Simulation summary

| Crystal | Space group | System | Functional | Defect formation energy [eV] |
|---|---|---|---|---|
| α-Zr | - | neutral H interstitial defect, 36-atom supercell, elemental reference states | DFT-PBEsol | -0.6 |
| TaNb2BiO10 | Amm2 | neutral missing O atom (site 3 of 6), 28-atom supercell, elemental reference states | DFT-PBE | -0.9 |